formula	symmetry	case	theory	remark	result	experiment
Ni6CoFe7	#123	+1.2% axial strain in the [001] direction	DFT-PBEsol	-	volume 10.8 A^3/atom	-
palladium(II) selenide	#194	+2% axial strain in the [0001] direction	DFT-PBE	-	calculated VBM–CBM gap 0.00 eV	unstrained PdSe (P42/m): band gap 0.2 eV (thermal gap)
AlIn5P4As2	#156	-	MACE-MPA-0 (machine-learned potential)	without LO-TO splitting	ω_max(Γ) 398 cm⁻¹	-
SnCaHf2O6	Amm2	-	DFT-r2SCAN	-	formation energy per atom -3.09 eV/atom	-
InSb3S6	R3m	+6.75% shear strain between [11-20] and [1-100]	vdW-DF-C09	-	electron band mass 0.25 m_0	-
LuAP	#74	-	DFT-r2SCAN	-	lattice parameter a 5.167 Å; unit cell dimension b 7.409 Å; c-axis length 5.190 Å; ρ_calc 8.355 g/cm³; ⟨d_NN⟩ 1.946 Å	LuAlO3 (Pnma): density 8.4 g/cm³ (298 K, Ce-activated)
InLiCs2I6	#123	P = 0.5 GPa	DFT-PBEsol	-	lattice parameter a 5.846 Å; c-axis length 11.63 Å; ρ_calc 4.801 g/cm³; ⟨d_NN⟩ 3.079 Å; minimum distance from Li to its nearest neighbors 2.923 Å; longest Li bond length in the first coordination shell 3.013 Å	-
Ga2NiS2Se2	#5	-	SevenNet-l3i5 (machine-learned potential)	-	volume 22.3 A^3/atom	-
Ga4PAs2Sb	#8	-	PET-OMAD-S (machine-learned potential)	-	K_0 62 GPa	-
Zn3Cd2S4Se	#160	-	DFT-PBEsol	-	lowest Γ-point phonon frequency excluding acoustic modes (imaginary reported as negative) 33.00 cm⁻¹	-
SnHfO4	#65	(100) plane strained biaxially by -0.8%	PBE0@PBE	-	calculated VBM–CBM gap 4.74 eV	-
Mo2W2NbSi10	#69	(100) plane strained biaxially by -0.8%	DFT-PBEsol	-	volume 13.4 A^3/atom	-
Mo2SSe3	P3m1	-	GFN1-xTB (tight binding)	doubtful: it relaxed to a cell whose proportions differ from the given one's by over 8%	volume 19.6 A^3/atom	-
InGaO3	R32	-1.5% biaxial strain in the (11-20) plane	HSE06@PBE	-	calculated VBM–CBM gap 2.98 eV	unstrained InGaO3 (β-Ga2O3 type, C2/m): band gap 3.3 eV (approximate)
InAlAsP	Pmm2	-1% biaxial strain in the (001) plane	PET-MAD-S 1.6 (machine-learned potential)	-	volume 24.0 A^3/atom	-
HfZrO4	P4/mmm	-	DFT-PBE	-	lattice parameter a 3.603 Å; c-axis length 5.096 Å; ρ_calc 8.377 g/cm³; ⟨d_NN⟩ 2.203 Å	-
Sb2FeGaO6	#146	(0001) biaxial strain, ε_∥ = -3%, ε_⊥ = 0	DFT-PBEsol	-	highest spin magnetic moment among all atomic sites 3.898 Bohr magnetons; strain energy 22.49 meV atom⁻¹; average of the two in-plane principal stresses (tension taken as positive) -10.03 GPa	-
TeSe5	#5	(010) plane strained biaxially by +1.5%	DFT-PBEsol	-	longest Se bond length in the first coordination shell 2.672 Å; lattice strain perpendicular to the (010) planes -1.433 %	-
Cd4SSeTe2	#156	(0001) biaxial strain, ε_∥ = +1.5%, ε_⊥ = 0	DFT-r2SCAN	-	strain energy 3.760 meV atom⁻¹; average of the two in-plane principal stresses (tension taken as positive) 1.473 GPa	-
zinc germanium nitride	#156	-	revPBE+D3(BJ)	-	lowest Γ-point phonon frequency excluding acoustic modes (imaginary reported as negative) 121.7 cm⁻¹	-
HgTe	P3221	-	HSE06@PBE	-	calculated direct gap E_g,dir 1.303 eV	HgTe (F-43m): band gap 0.0 eV (300 K)
GaIn2P3	#156	fixed In2AlP3 cell	DFT-PBEsol	-	calculated VBM–CBM gap 0.53 eV	-
Mg4HfSiO8	C2/m	-	DFT-PBE	without LO-TO splitting	ω_max(Γ) 717 cm⁻¹	-
Co7Ir	#187	-	PET-OMat-S (machine-learned potential)	-	formation energy per atom 0.04 eV/atom	-